| formula | symmetry | case | theory | remark | ⁶⁹Ga quadrupole coupling constant [MHz] | Voronoi spin population of the atom [electrons] |
|---|---|---|---|---|---|---|
| wurtzite gallium mononitride | P63mc, no. 186 | (Cd_{Ga} + V_{N}) complex, charge +1, spin 1/2, about Cs symmetry, nucleus: Ga with 4 N at 1.93 to 1.99 Å, 6.23 Å from the atom with the most spin, mean of 2 alike | DD-PBE0 on HSE06 geometries | this charge is never the stable one | 12.7 | 0.004 |
| indium gallium zinc oxide | P2/m, no. 10 | point defect Rh_{Ga}, Ga and Zn ordered in rows, charge 0, spin 1, about Cs symmetry, nucleus: Ga with 5 O at 1.90 to 2.08 Å, 3.07 Å from the atom with the most spin | r2SCAN on HSE06 geometries | - | 9.26 | -0.002 |
| beta-Ga2O3 | C2/m | W on Ga's site, charge 0, spin 3/2, on the Ga site with 6 O at a mean 2.00 Å, about Cs symmetry, nucleus: Ga with 6 O at 1.93 to 2.09 Å, 3.13 Å from the atom with the most spin, mean of 2 alike | DD-PBE0 on HSE06 geometries | - | 12.4 | 0.009 |